Calculated properties

| Formula | System | Theory | Remark | Segregation energy from the same sort of site in bulk NiSi (negative if bound) at the most stable site [eV] |
|---|---|---|---|---|
| (110)-twinned MnP-type NiSi with Ni replaced by Mg at the twin boundary | 1.47 solute atoms per nm² | DFT (PBEsol) | not checked against measurements | -0.80 |